Calculated properties

formula; symmetry; method; CBM effective mass [m0]
Sc₃Ga₂AlN₆; #8; DFT (PBEsol); 0.32